According to mTASK, Ga_V in zircon-type scandium orthovanadate (1/8 substitution) has a cell spin magnetic moment of 2 Bohr magnetons and a largest atomic spin magnetic moment of 0.383 Bohr magnetons.
At the HSE06 level, the CaMg₅Ag₂(010) surface in Immm, No. 71 (d_slab = 8.7 Å) shows a vacuum work function of 3.25 eV.
At the r2SCAN level, the (110) surface of MgSc3Ir2 in P4/mmm (6.6 Å film) shows a surface energy per unit area of 1.46 J/m^2.
According to r2SCAN, CrIr₂Rh in Ama2, No. 40 has a calculated energy gap of 0.00 eV.
At the HSE12 level, FeTlO3 in R-3 (remark: not the ground state) shows a calculated energy gap of 0.00 eV.
According to PBEsol, Sn_Co in CoNb₃S₆ in P6₃22, No. 182 (1/4 substitution) has a density of electronic states g(E) within roughly 0.4 eV on either side of the Fermi level of 0.432 states/eV per atom.
According to HSE06, the Gd₂AgZn(110) surface in P4/mmm, No. 123 (d_slab = 5.1 Å) has a calculated energy gap of 0.00 eV.
At the MS-B86bl level, V_B× in ScCuB in Cmcm, No. 63 (30-atom supercell, referenced to the pure elements) (remark: doubtful: it includes the strain energy of another functional's geometry) shows a formation enthalpy of 2.53 eV.
According to r2SCAN, Sn_Ti (3-fold site) in Ti₈C₅ in R3̄m, No. 166 (1/16 substitution) has a lattice constant a of 6.141 Å, a unit-cell parameter c of 14.90 Å, a mean distance between the dopant and its 3 nearest neighbours of 2.414 Å and a ΔV/V (per-atom volumes) of 0.975 %.
At the HSE06 level, Ga_As× (site 1 of 3) in Ga₇AlN₅As₃ in Cm, No. 8 (32-atom supercell, referenced to the pure elements) (remark: doubtful: it includes the strain energy of another functional's geometry) shows a formation enthalpy of 1.47 eV.
According to r2SCAN, a (101̄0) surface slab of Mg₃La₃PdIn₂ (≈13-Å-thick layer with the outermost In substituted by Sn, indices in the ordered crystal's lattice basis) has a vacuum work function of 2.96 eV.
At the HSE06 level, the NiGeP₃(010) surface in Cc, No. 9 (d_slab = 15.8 Å) shows a density of electronic states g(E) within roughly 0.2 eV on either side of the Fermi level of 0.212 states/eV per atom.